Simulation summary

[PBEsol+DMFT at 600 K with a fixed double counting, paramagnetic] Co7Al in Im-3m, double counting: fixed, kelvin: 600: paramagnet's gap by DMFT = 0.0 eV, mass enhancement by DMFT = 3.2, electronic heat capacity coefficient γ by DMFT, per formula unit = 281.5 mJ/(mol K²), paramagnet's largest lasting local moment along one axis by DMFT = 1.3 μB, largest instantaneous local moment along one axis by DMFT = 1.75 μB